First-principles data

When the gas-phase ion-pair formation e⁻ + Ti(vinyl)(NMe2)3 → Ti(NMe2)3⁺ + C2H3⁻ + e⁻ is calculated with PBE0-D3(BJ)//ωB97X-D3(BJ) (remark: not checked against measurements), the thermochemical threshold Eth(0 K) is 8.15 eV.

We ran CCSD(T)//ωB97X-D3(BJ) on the gas-phase dissociative ionization e⁻ + AlCl3(PMe3) → AlCl2(PMe3) + Cl⁺ + 2 e⁻ (remark: not checked against measurements) and found that its thermochemical threshold Eth(0 K) is 18.20 eV.

When the gas-phase ion-pair formation e⁻ + Mo(CO)4(py) → Mo(CO)3(py)⁻ + CO⁺ + e⁻ (py: pyridine) is calculated with ωB97M-V//ωB97X-D3(BJ) (remark: not checked against measurements), the thermochemical threshold Eth(0 K) is 14.34 eV.

When the gas-phase ion-pair formation e⁻ + SiH2(NMe2) → SiH2⁻ + NMe2⁺ (rearranged) + e⁻ is calculated with r²SCAN-D4//ωB97X-D3(BJ) (remark: not checked against measurements), the thermochemical threshold Eth(0 K) is 7.71 eV.

When the gas-phase ion-pair formation e⁻ + Y(vinyl)3 → Y(vinyl)2⁺ + C2H3⁻ + e⁻ is calculated with r²SCAN-D4//ωB97X-D3(BJ) (remark: not checked against measurements), the thermochemical threshold Eth(0 K) is 8.10 eV.

When the gas-phase dissociative ionization e⁻ + Cr(CO)5(SMe2) → Cr(CO)4(SMe2)⁺ + CO + 2 e⁻ is calculated with r²SCAN-D4//ωB97X-D3(BJ) (remark: not checked against measurements; the double hybrid and the other functionals disagree; a ground state's spin is unsure), the thermochemical threshold Eth(0 K) is 9.03 eV.

We ran CCSD(T)//ωB97X-D3(BJ) on the dissociative attachment of a free electron to HfCl3(OAc) (gas phase, products HfCl2(OAc)⁻ and Cl) (remark: not checked against measurements) and found that its thermochemical threshold Eth(0 K) is 3.96 eV.

We ran B2GP-PLYP-D3(BJ)//ωB97X-D3(BJ) on the gas-phase dissociative electron attachment e⁻ + S(NMe2)2 → S(NMe2) + NMe2⁻ (remark: not checked against measurements) and found that its thermochemical threshold Eth(0 K) is 1.53 eV.

When the gas-phase dissociative ionization e⁻ + WO2(NEt2)2 → WO(NEt2)2⁺ + O + 2 e⁻ is calculated with ωB97M-V//ωB97X-D3(BJ) (remark: not checked against measurements), the thermochemical threshold Eth(0 K) is 13.27 eV.

We ran B2GP-PLYP-D3(BJ)//ωB97X-D3(BJ) on the gas-phase dissociative electron attachment e⁻ + IrCp(CO)(NCMe) → IrCp(CO)⁻ + MeCN (NCMe: acetonitrile) (remark: not checked against measurements) and found that its thermochemical threshold Eth(0 K) is 0.21 eV.

When the gas-phase dissociative ionization e⁻ + SeCl(OSiMe3) → SeCl + OSiMe3⁺ (rearranged) + 2 e⁻ is calculated with ωB97M-V//ωB97X-D3(BJ) (remark: not checked against measurements), the thermochemical threshold Eth(0 K) is 8.76 eV.

When the gas-phase dissociative electron ionization PCl2(hmds) + e⁻ → PCl2⁺ + hmds + 2 e⁻ (hmds: bis(trimethylsilyl)amido) is calculated with PBE0-D3(BJ)//ωB97X-D3(BJ) (remark: not checked against measurements), the thermochemical threshold Eth(0 K) is 12.25 eV.

We ran r²SCAN-D4//ωB97X-D3(BJ) on the gas-phase ion-pair formation e⁻ + ScH(OiPr)2 → Sc(OiPr)2⁺ + H⁻ + e⁻ (remark: not checked against measurements) and found that its thermochemical threshold Eth(0 K) is 7.70 eV.

When the gas-phase dissociative ionization e⁻ + WOCl4(thf) → WOCl4 + THF⁺ + 2 e⁻ (thf: tetrahydrofuran) is calculated with ωB97M-V//ωB97X-D3(BJ) (remark: not checked against measurements), the thermochemical threshold Eth(0 K) is 10.15 eV.

We ran B2GP-PLYP-D3(BJ)//ωB97X-D3(BJ) on the gas-phase dissociative ionization e⁻ + CrO2(OiPr)2 → CrO(OiPr)2⁺ + O + 2 e⁻ (remark: not checked against measurements; the double hybrid and the other functionals disagree; spin-contaminated) and found that its thermochemical threshold Eth(0 K) is 14.44 eV.

When the dissociative attachment of a free electron to TaClBr4 (gas phase, products TaClBr3⁻ and Br) is calculated with CCSD(T)//ωB97X-D3(BJ) (remark: not checked against measurements), the thermochemical threshold Eth(0 K) is 0.78 eV.